First-principles data

bare rutile TiO2(110), etch step Cl2(g) → Cl (on 1 O) + Cl (on 1 Ti) (Cl2 breaking its Cl-Cl bond), 1.15 nm² cell
functional: HSE06-D3(BJ)//r2SCAN+rVV10
remark: not checked against measurements; sensitive to the slab's thickness
adsorption energy before reaction (negative if bound): -0.60 eV
reaction energy (from the separated reactants to the product): -0.76 eV

TiN(111), with a full layer of NH in the places of the next N, etch step *NH + HCl(g) → Cl (held as an anion, near the surface but with no covalent bond to it) + *NH-H (HCl splitting its H-Cl bond), 0.93 nm² cell
functional: rev-vdW-DF2//r2SCAN+rVV10
remark: not checked against measurements
adsorption energy before reaction (negative if bound): -0.32 eV
reaction energy (from the separated reactants to the product): -0.68 eV

hydroxylated α-cristobalite SiO2(101) (4.9 OH/nm², single silanols), etch step (*O)3Sn(OH) + HCl(g) → (*O)3SnCl + H2O(g) (HCl replacing OH; Sn in place of the reacting Si atom), 1.63 nm² cell
functional: RPBE//r2SCAN+rVV10
remark: not checked against measurements
adsorption energy before reaction (negative if bound): -0.16 eV
reaction energy (from the separated reactants to the separated products): -0.56 eV
reaction energy (from the separated reactants to the adsorbed products, before desorption): -0.81 eV
desorption energy of the gaseous product: 0.25 eV

Ge(111), with one H on each top Ge atom, etch step (*Ge)3GeH + NH3(g) → (*Ge)2GeH(NH2) + *GeH (NH3 breaking the Ge-Ge back bond), 1.25 nm² cell
functional: r2SCAN+rVV10
remark: not checked against measurements
adsorption energy before reaction (negative if bound): -0.14 eV
reaction energy (from the separated reactants to the product): 1.20 eV

Si(111) with one H bonded to every outermost Si atom, etch step Cl2(g) → Cl (on a further Si) + Cl (on a further Si), with the surface's Si-Si and Si-Si parted (the first reaction of Cl2 near the Si-Si back bond of (*Si)SiCl3; once the site has reacted with 2 HCl), 1.15 nm² cell
functional: rev-vdW-DF2//r2SCAN+rVV10
remark: not checked against measurements
adsorption energy before reaction (negative if bound): -0.25 eV
reaction energy (from the separated reactants to the product): -0.81 eV

fluorinated wurtzite ZnO (10-10) surface with an F coverage of 11.9 nm⁻², ligand transfer F* + Zn(C2H5)2 → C2H5* + ZnF(C2H5), which hands C2H5 to a top Zn atom (originally bonded to 4 F and 1 O), 1.34 nm² cell
functional: RPBE//r2SCAN+rVV10
remark: not checked against measurements; its electronic state is in doubt; the surface is metastable, as it has a lower form
adsorption energy before reaction (negative if bound): 0.55 eV

otherwise H-terminated 4H-SiC(11-20), reaction B(CH3)3(g) → B(CH3)2* + CH3* (dissociative adsorption; B(CH3)2 goes to the C atom and CH3 to the Si atom) at two bonded surface atoms (bare Si and bare C), 1.07 nm² cell
functional: ωB97M-V//r2SCAN+rVV10
remark: not checked against measurements
adsorption energy before reaction (negative if bound): -0.57 eV
reaction energy (from the separated reactants to the product): -2.31 eV

amorphous HfO2 (6.7 F nm⁻²), ligand transfer F* + AlCl(CH3)2 → CH3* + AlFCl(CH3), which hands CH3 to a top Hf atom (originally bonded to 5 F and 1 O), 1.19 nm² cell
functional: rev-vdW-DF2//r2SCAN+rVV10
remark: not checked against measurements; one patch of a glass that a learned potential made; the surface is metastable, as it has a lower form
adsorption energy before reaction (negative if bound): -1.63 eV
reaction energy (from the separated reactants to the separated products): 0.34 eV
reaction energy (from the separated reactants to the adsorbed products, before desorption): -1.03 eV
desorption energy of the gaseous product: 1.37 eV